Simulation summary

Compound	Symmetry	Case	Theory	Calculated band gap [eV]
Ag₂CaPbCl₆	R3	-	HSE06 hybrid DFT	4.42
LaYRu₂Co₂B₄	C222	+0.75% uniaxial strain along [100]	rev-vdW-DF2	0.00
In₂Ga₄P₃As₃	P3m1	-	r2SCAN meta-GGA	0.58
Ba₄PBiO	I4mm	-	LAK	0.84